| Formula | Space group | System | Functional | Remark | Result |
|---|---|---|---|---|---|
| diffusion of the Al vacancy in bulk IrAl | - | - | r2SCAN | this method missed its lab check | diffusion barrier 2.51 eV |
| W5Si3 | I4/mcm | interstitial Si | r2SCAN | this method missed its lab check on diffusion in compounds | basal-plane migration energy 1.45 eV; activation enthalpy of diffusion perpendicular to c, ΔH<sub>f</sub> + ΔH<sub>m</sub>, at stoichiometry and 300 °C 6.88 eV; migration barrier along c 0.10 eV; defect formation energy plus migration barrier along the c axis, stoichiometric crystal at 300 °C 5.53 eV |
| ZrN | Fm-3m | Ti hopping between interstitial positions | r2SCAN | not checked against measurements | E<sub>m</sub> (3D) 0.69 eV; solution energy at the highest saddle point, relative to bulk Ti 8.95 eV |
| zinc-blende GaP | - | Si hopping between interstitial positions, path: the lowest for long-range travel, charge +2 | PBEsol | not checked against measurements | activation energy for migration 1.09 eV |
| CoSi<sub>2</sub> | Fm-3m | Cu diffusion by exchange with a vacancy, on Co's site, paired with a vacancy of Co | RPBE on r2SCAN geometries | not checked against measurements; an upper bound; activation energies built on it missed their lab check | E<sub>m</sub> (3D) 2.43 eV; highest transition-state energy among the impurity hops, referenced to the ground-state impurity–vacancy complex 1.09 eV |
| rutile SnO2 | P42/mnm | Ti migration by the vacancy mechanism, path: the lowest for long-range travel along one line, on Sn's site, paired with a vacancy of Sn, charge -4 | r2SCAN | not checked against measurements | activation energy for migration 3.33 eV; migration volume ΔV<sub>m</sub> = ∂E<sub>m</sub>/∂P 0.4 Å³; ∂E<sub>m</sub>/∂ε<sub>biax</sub> in the (001) plane, tensile strain positive -47 meV/%; lowest (signed) strain coefficient of the migration energy among orientations, under uniaxial tension along [100] -102 meV/%; largest (most positive) strain coefficient of the migration energy among orientations, under uniaxial tension along [100] 84 meV/% |
| NbC | Fm-3m | Al diffusion by exchange with a vacancy, on Nb's site, paired with a vacancy of Nb | PBEsol on r2SCAN geometries | not checked against measurements; the ideal crystal is unstable in this method; activation energies built on it missed their lab check | E<sub>m</sub> (3D) 4.89 eV; highest transition-state energy among the impurity hops, referenced to the ground-state impurity–vacancy complex 2.19 eV |
| β-Si<sub>3</sub>N<sub>4</sub> | - | migration of the As<sub>N</sub>–v<sub>N</sub> pair, path: the lowest for long-range travel along one line, charge +1 | PBEsol | not checked against measurements | activation energy for migration 4.51 eV; migration volume ΔV<sub>m</sub> = ∂E<sub>m</sub>/∂P 2.2 Å³; ∂E<sub>m</sub>/∂ε<sub>biax</sub> in the (001) plane, tensile strain positive -32 meV/%; lowest (signed) strain coefficient of the migration energy among orientations, under uniaxial tension along [100] -140 meV/%; largest (most positive) strain coefficient of the migration energy among orientations, under uniaxial tension along [100] 77 meV/% |
| body-centered cubic Mo | - | migration of the Mg<sub>Mo</sub>–v<sub>Mo</sub> pair, path: the lowest for long-range travel | r2SCAN | - | activation energy for migration 1.45 eV |
| Ag | Fm-3m | Pd migration by the vacancy mechanism, path: the lowest for long-range travel, on Ag's site, paired with a vacancy of Ag | RPBE | - | activation energy for migration 0.90 eV |
| NiSi | Pnma | Y migration by the vacancy mechanism, on Ni's site, paired with a vacancy of Ni, axes b < a < c | r2SCAN | not checked against measurements; activation energies built on it missed their lab check | migration energy along [010] 2.31 eV; upper estimate of the hopping barrier for two-dimensional migration within the (001) plane 2.97 eV; upper bound on the 3D migration barrier 3.31 eV; highest transition-state energy among the impurity hops, referenced to the ground-state impurity–vacancy complex 2.31 eV |
| TiC | Fm-3m | Co hopping between interstitial positions | HSE06 on r2SCAN geometries | not checked against measurements; a hybrid on so coarse a k-mesh is unreliable in a metal | E<sub>m</sub> (3D) 1.70 eV |
| diffusion of the Ru vacancy in bulk CsCl-type RuAl | - | - | r2SCAN | not checked against measurements | diffusion barrier 2.11 eV |
| the Au vacancy on Al-terminated P21/m AuAl(001) | - | ideal cut, lowest-energy termination, cell with β = 92° | r2SCAN | this method missed its lab check on pure metals' adatoms; its lowest form is Au vacancy plus Al on Au's site plus Au on Al's site; a lower path may exist; may depend on the cell's size; this ideal face wouldn't be stable in equilibrium | migration barrier along [010] 0.99 eV; E<sub>TS</sub> − E(lowest metastable state) on the migration path along [010] 0.40 eV; TS energy along [010] relative to the unreconstructed defect 0.30 eV |
| diffusion of the Ni self-interstitial in bulk NiAl | - | - | PBEsol | the same calculation in r2SCAN missed its lab check | diffusion barrier 0.20 eV |
| Ta<sub>2</sub>C | P-3m1 | migration of the Ta vacancy, self-diffusion | PBEsol on r2SCAN geometries | not checked against measurements; activation energies built on it missed their lab check | E<sub>m</sub> in the (001) plane 3.11 eV; upper bound on the 3D migration barrier 5.78 eV |
| TiN | Fm-3m | Co migration by the interstitial mechanism | HSE06 on r2SCAN geometries | not checked against measurements; a hybrid on so coarse a k-mesh is unreliable in a metal | E<sub>m</sub> (3D) 1.08 eV |
| Al<sub>3</sub>Sc | Pm-3m | La diffusion by exchange with a vacancy, on Al's site, paired with a vacancy of Al | RPBE on r2SCAN geometries | not checked against measurements; activation energies built on it missed their lab check | E<sub>m</sub> (3D) 2.00 eV; highest transition-state energy among the impurity hops, referenced to the ground-state impurity–vacancy complex 2.01 eV |
| Nb<sub>4</sub>N<sub>3</sub> | I4/mmm | W hopping between interstitial positions | PBEsol on r2SCAN geometries | not checked against measurements; a lower path may be missing | E<sub>m</sub> in the (001) plane 2.81 eV; E<sub>m</sub> (3D) 3.07 eV; solution energy at the highest saddle point, relative to bulk W 10.67 eV |
| TiAl3 | I4/mmm | Al migration by the vacancy mechanism, self-diffusion | RPBE on r2SCAN geometries | not checked against measurements; an upper bound; activation energies built on it missed their lab check | E<sub>m</sub> in the (001) plane 0.78 eV; upper bound on the 3D migration barrier 1.14 eV |
| diffusion of the Al self-interstitial along the metastable form of the coincidence interface of NiAl(110) with N-terminated wurtzite AlN(000-1) | - | matched at 8:11 surface cells, rotated by 12.4°, AlN strained by 3.7% and -2.7% | r2SCAN | this method missed its lab check; an idealized interface; the defect's lowest form includes an antisite, and might come apart; a path might leave an antisite behind; the clean interface may be only metastable | migration barrier along [1-10] 1.60 eV |
| the Si adatom on Si-terminated C49 TiSi2(021) | - | ideal cut | PBEsol | the same calculation in r2SCAN missed its lab check on pure metals' adatoms; a lower path may exist; another, rearranged cut of this plane is lower; this ideal face wouldn't be stable in equilibrium | migration barrier perpendicular to [100] 0.99 eV |
| VN | P-6m2 | Cu diffusion by exchange with a vacancy, on V's site, paired with a vacancy of V | r2SCAN | not checked against measurements; a structure wasn't relaxed in its final electronic state; activation energies built on it missed their lab check | E<sub>m</sub> in the (001) plane 2.29 eV; upper bound on the 3D migration barrier 2.99 eV; highest transition-state energy among the impurity hops, referenced to the ground-state impurity–vacancy complex 1.25 eV |
| diamond-cubic Ge | Fd-3m | migration of the Se<sub>Ge</sub>–v<sub>Ge</sub> pair, path: the lowest for long-range travel, charge -2 | r2SCAN | - | activation energy for migration 1.29 eV |
| w-AlN | - | Si hopping between interstitial positions, path: the lowest for long-range travel within one plane, charge 0 | HSE06 | not checked against measurements | activation energy for migration 0.62 eV |
| W | Pm-3n | Cu diffusion by exchange with a vacancy, on W's site, paired with a vacancy of W | RPBE on r2SCAN geometries | not checked against measurements | E<sub>m</sub> (3D) 2.87 eV; highest transition-state energy among the impurity hops, referenced to the ground-state impurity–vacancy complex 2.38 eV; impurity–vacancy binding energy (positive if attractive) 0.17 eV |
| diamond cubic Si | Fd-3m | Pt hopping between interstitial positions, path: the lowest for long-range travel, charge 0 | HSE06 | an unconfirmed saddle | activation energy for migration 0.28 eV |
| corundum (Al<sub>2</sub>O<sub>3</sub>) | - | C hopping between interstitial positions, path: the lowest for long-range travel, charge -2 | PBEsol | not checked against measurements | activation energy for migration 1.98 eV; migration volume ΔV<sub>m</sub> = ∂E<sub>m</sub>/∂P 3.9 Å³; ∂E<sub>m</sub>/∂ε<sub>biax</sub> in the (001) plane, tensile strain positive 10 meV/%; lowest (signed) strain coefficient of the migration energy among orientations, under uniaxial tension along [100] -85 meV/%; largest (most positive) strain coefficient of the migration energy among orientations, under uniaxial tension along [100] 87 meV/% |
| Si adatom on the Si/Ti-terminated (001) surface of FeB-type TiSi | - | ideal cut, lowest-energy termination | r2SCAN | this method missed its lab check on pure metals' adatoms; this ideal face wouldn't be stable in equilibrium | migration barrier along [010] 1.12 eV; migration barrier perpendicular to [010] 1.71 eV |
| TaC | Fm-3m | Zn diffusion by exchange with a vacancy, on C's site, paired with a vacancy of C | optB86b-vdW on r2SCAN geometries | not checked against measurements; activation energies built on it missed their lab check | E<sub>m</sub> (3D) 3.13 eV; highest transition-state energy among the impurity hops, referenced to the ground-state impurity–vacancy complex 3.13 eV |
| Al vacancy at the C15-Al<sub>2</sub>Lu(100) surface with Lu termination | - | ideal cut, lowest-energy termination | PBEsol | the same calculation in r2SCAN missed its lab check on pure metals' adatoms; its lowest form is Lu vacancy plus Lu on Al's site; this ideal face wouldn't be stable in equilibrium | migration energy along the faster of two perpendicular surface directions 1.30 eV; activation energy of diffusion, formation plus migration (along the faster of two perpendicular surface axes, stoichiometric crystal at 300 °C) 1.72 eV; migration barrier counted from the lowest metastable state on its path (along the faster of two perpendicular surface axes) 0.81 eV; migration energy along the slower of two perpendicular surface directions 2.16 eV; activation energy of diffusion, formation plus migration (along the slower of two perpendicular surface axes, stoichiometric crystal at 300 °C) 2.57 eV; migration barrier counted from the lowest metastable state on its path (along the slower of two perpendicular surface axes) 1.66 eV |
| hexagonal La2O3 | P-3m1 | Ti migration by the vacancy mechanism, path: the lowest for long-range travel within one plane, on La's site, paired with a vacancy of La, charge -2 | r2SCAN | not checked against measurements | activation energy for migration 2.00 eV; migration volume ΔV<sub>m</sub> = ∂E<sub>m</sub>/∂P 15.8 Å³; ∂E<sub>m</sub>/∂ε<sub>biax</sub> in the (001) plane, tensile strain positive -120 meV/%; lowest (signed) strain coefficient of the migration energy among orientations, under uniaxial tension along [100] -116 meV/%; largest (most positive) strain coefficient of the migration energy among orientations, under uniaxial tension along [100] 132 meV/% |